When Ga2AlN3 [P63mc] (+3.38% shear strain between [0001] and [11-20]) is calculated with RPBE, the hole conductivity effective mass (directional harmonic mean) is 0.555 m0.

When MgCd3Zn2S6 [P3m1] (+2% biaxial strain in the (0001) plane) is calculated with DFT (PBE), the lattice strain Δd/d_0 of the (0001) planes is -1.445 %.

When tungsten molybdenum oxide (WMoO₆) [Pm] (+2.4% uniaxial strain along [010]) is calculated with rVV10, the volume is 12.9 Å³/atom.

Experiment gives La2O3 (C-form, Ia-3) an optical gap of 5.6 eV (film, onset of strong absorption, UV absorption edge). When A-La₂O₃ is calculated with GW (G0W0 from PBE), the theoretical minimum vertical band gap is 5.521 eV.

When hafnium zirconium molybdenum fluoride (HfZr₂MoF₁₂) [R3̄m] is calculated with DFT (PBE), the N(E) within ~0.4 eV of E_F is 0.592 states/eV per atom.

When Ge₂HfSi [R3m] is calculated with PET-MAD-S 1.6 (machine-learned potential), the lowest ω_opt(Γ) (< 0 if imaginary) is 32.71 1/cm.

We ran HSE06@PBE on BaCaHf2O6 [P4/mmm] and found that its theoretical minimum vertical band gap is 5.758 eV.

We ran vdW-DF on RbAu₄Ga₆ intermetallic [P6̄m2] and found that its N(E) within ~0.4 eV of E_F is 0.307 states/eV per atom.

We ran DFT (r2SCAN) on a nanosheet of Pb₂SSe (-2% uniaxial strain in its plane, at right angles to a shortest lattice vector) (remark: doubtful) and found that its valence band maximum below the vacuum level is 4.47 eV.

When hafnium platinum nickel germanide (Hf₂PtNiGe₂) [P4̄m2] (-1% biaxial strain in the (001) plane) is calculated with PET-MAD-S 1.6 (machine-learned potential), the lowest ω_opt(Γ) (< 0 if imaginary) is 100.3 1/cm.

We ran PBE+D3(BJ) on AsIMg₂ [R3m] (on the lattice of Mg2AsBr) and found that its mean nearest-neighbour (NN) spacing is 2.564 Å and its average nearest-neighbor distance at the 3-coordinate I site is 2.855 Å.

We ran BLYP on SrLuCuS3 [Cmcm] and found that its ΔE_f is -1.77 eV/atom.